First-principles data

Compound & System & Theory & Remark & Result \\
\hline
bare ruthenium (0001) substrate & band of the antisymmetric Si-C stretch of CH3 bonded to Ru and Si (one mode per cell) at the reacting site after the step SiHMe3 → SiMe3* + H*, 1.0 nm² cell & r2SCAN+rVV10 & the product may have lower forms & mean length of the stretching bonds 1.924 Å; Cartesian force constant between the bond's two atoms (along the bond) 9.3 eV/Å² \\
α-cristobalite SiO2(101) slab bearing 4.9 single silanols (≡Si-OH) per square nanometer of surface & band of the Hf-O stretch of OH bonded to Hf (mixed with the bend of OH bonded to Hf; the 2nd highest in wavenumber of 3 such; one mode per cell) at the reacting site before the step Hf-O-H* + InMe3 → Hf-O-InMe2* + CH4 (earlier: HfCl4 binds at O-H and loses Cl as HCl, then H2O replaces the grafted group's Cl with OH, releasing HCl (three times)), 1.6 nm² cell & rev-vdW-DF2 & - & mean length of the stretching bonds 1.998 Å \\